| Compound | Space group | Method | Magnetic moment on the ruthenium atom [μ_B] |
|---|---|---|---|
| ordered Sr0.5Ca0.5RuO3 | Pmc2_1, no. 26 | r2SCAN meta-GGA | 1.12 |